compound; space group; case; method; remark; result
ZnAlAsSe; R3m, no. 160; -; MACE-MPA-0 (machine-learned potential); -; cell volume per atom 23 Å³/atom
Fr2KCdF6; I4/m; S substituting for F (site 1 of 2), 1 in 18; r2SCAN; doubtful: the average over energy may be far from the value at the Fermi level itself, and can even change the other way; density of states N(E) averaged over approximately EF ± 0.4 eV 0.582 states/eV per atom
CaAg2GeSi; I4mm, no. 107; (100) surface plane, film thickness 8.5 Å; HSE06; -; calculated electronic band gap 0.0 eV
Sc2NbVO8; Amm2, no. 38; -; HSE06; -; calculated electronic band gap 4.9 eV
L12 ZrAl3; Pm-3m; neutral Zr vacancy, 32-atom cell; HSE06; -; density of states N(E) averaged over approximately EF ± 0.4 eV 0.280 states/eV per atom
Y3Sc4N7; Imm2, no. 44; silicon atom occupying a nitrogen lattice site (site 3 of 7), 1 of 14 replaced; LDA; doubtful: it includes the strain energy of another functional's geometry; substitution energy 6.0 eV
WRh3; P63/mmc; Zr substituting for W, 1 in 6; PET-MAD-S 1.6 (machine-learned potential); -; substitution energy -2.1 eV
Ag4Al5; C2/m, no. 12; lead atom occupying a silver lattice site (next to 5 Ag and 7 Al), 1 of 12 replaced; PBEsol; doubtful; substitution energy 1.1 eV
BaZnCl4; Pbcn, no. 60; neutral barium vacancy, vs. pure elements, 24 atoms/cell; HSE06; doubtful: it includes the strain energy of another functional's geometry; E_form 11.6 eV
ReTe2; Pa-3, no. 205; (001) surface plane, film thickness 6.5 Å; vdW-DF2; -; density of states N(E) averaged over approximately EF ± 0.2 eV 0.632 states/eV per atom
Mo3VTe8; P-6m2, no. 187; neutral tellurium vacancy (site 3 of 4), 36-atom supercell; r2SCAN+rVV10; -; "average displacement of first-nearest-neighbor atoms away from the defect site 0.474 angstrom; greatest distance moved by any host atom 1.742 angstrom"
Y2NiZn7; P-4m2; neutral Ni-on-Zn antisite (site 1 of 5), 30-atom cell, from the pure elements; PBEsol; -; E_form 0.0 eV
inverse Heusler Mn2CoSb; -; (110) surface plane, film thickness 4.2 Å; SCAN+rVV10; -; "density of states N(E) averaged over approximately EF ± 0.2 eV 0.503 states/eV per atom; spin polarisation of the electronic states near the Fermi level -53.79 %; largest on-site spin moment 3.956 μ_B"
Si7CGe6; R3; B substituting for Si (site 2 of 3), 1 in 14; LDA; doubtful: it includes the strain energy of another functional's geometry; substitution energy 1.1 eV
Ag2H2F5; Immm; (100) surface, 7.1 Å film; OFR2; -; IP 7.0 eV
Hf4FeSi; P4/mcc, no. 124; (110) surface plane, film thickness 9.0 Å; HSE06; doubtful: it includes the strain energy of another functional's geometry; surface energy per unit area 1.8 J m⁻²
ZrSn4S2Se8; P1, no. 1; neutral selenium vacancy (site 2 of 8), vs. pure elements, 30 atoms/cell; PET-MAD-S 1.6 (machine-learned potential); doubtful: it includes the strain energy of another functional's geometry; E_form 1.3 eV
Nb3S4; P63/m, no. 176; vanadium atom occupying a niobium lattice site, 1 of 12 replaced; HSE06; -; density of states N(E) averaged over approximately EF ± 0.4 eV 0.308 states/eV per atom
Cu2ZnSiS3Se; Cm, no. 8; (010) surface plane, film thickness 3.7 Å; HSE06; -; "mean distance to the closest neighbouring atom 2.206 angstrom; distance between the top and bottom atomic planes of the slab 3.455 angstrom; min. internuclear distance 2.157 angstrom"
LaHfSbO6; P312, no. 149; (11-20) surface plane, film thickness 8.1 Å; HSE06; -; electron affinity 3.5 eV
YNiAl5; P4/mmm, no. 123; hafnium atom occupying an yttrium lattice site, 25% Hf substitution; MS-PBEl; -; density of states N(E) averaged over approximately EF ± 0.4 eV 0.326 states/eV per atom
Cd4S3Se; Pm, no. 6; neutral cadmium interstitial, 32-atom supercell; HSE06; -; "calculated width of the largest electronic gap close to EF 1.070 eV; calculated energy of the lowest unoccupied state relative to the highest occupied state 0.948 eV"
Y2ScCu3; P4/mmm, no. 123; (101) surface plane, film thickness 12.7 Å; PBEsol; -; work function φ 3.4 eV
Mg4La2PtAg; Amm2, no. 38; (110) surface plane, film thickness 3.9 Å; HSE06; -; work function φ 2.9 eV
Ga2Al2P3Sb; Pm, no. 6; boron atom occupying a gallium lattice site (next to 3 P and 1 Sb), 1 of 8 replaced; PBEsol+D3(BJ); doubtful: it includes the strain energy of another functional's geometry; substitution energy 1.0 eV
NaMnSi2O6; C2/c, no. 15; -; optPBE-vdW; doubtful; calculated width of the largest electronic gap close to EF 0.638 eV
MgTl2Cl4; C2/m, no. 12; -; MS0; -; calculated smallest valence-to-conduction band gap at the same k-point 4.136 eV
CoPt3; P4/mmm, no. 123; (110) surface plane, film thickness 7.7 Å; MS-PBEl; -; "spin polarisation of the electronic states near the Fermi level -5.81 %; largest on-site spin moment 2.154 μ_B"
TiCo2Al2; -; (100) film, about 11 Å thick, with Ge for the outermost Al; PBEsol; -; work function φ 4.4 eV
Au3Sn2; Fdd2; (010) surface, 7.0 Å film; r2SCAN; doubtful; density of states N(E) averaged over approximately EF ± 0.2 eV 0.438 states/eV per atom
Al5As2Sb3; R3m, no. 160; -; PBEsol; -; lowest q = 0 optical phonon frequency ν_opt (minus sign if imaginary) 38.15 cm^-1
Hf2Rh6C; Fm-3m, no. 225; (111) surface plane, film thickness 13.7 Å; r2SCAN; -; work function φ 5.2 eV